Calculated properties

| Crystal | Space group | Method | Result |
|---|---|---|---|
| orthorhombic AuAgCs2Br5Cl | Fmm2 | MACE-MPA-0 (machine-learned potential) | highest Γ-point phonon frequency of the simulation cell 279.3 cm⁻¹; formation energy referenced to the I4/mmm phases of Cs2AgAuCl6 and Cs2AgAuBr6 3.778 meV atom⁻¹ |
| cubic UKCsBr6 | F-43m | MACE-MPA-0 (machine-learned potential) | highest Γ-point phonon frequency of the simulation cell 184.9 cm⁻¹ |
| monoclinic Co2Cs4SeS3F2 | Cm | PET-OMat-S (machine-learned potential) | highest Γ-point phonon frequency of the simulation cell 485.6 cm⁻¹; formation energy referenced to the P-3m1 phases of Cs2CoS2F and Cs2CoSe2F 2.873 meV atom⁻¹ |
| trigonal InAl2B3P3Sb3 | P31m | BEEF-vdW | highest Γ-point phonon frequency of the simulation cell 637.6 cm⁻¹; formation energy referenced to the P3m1 phases of InBPSb and AlBPSb -4.505 meV atom⁻¹ |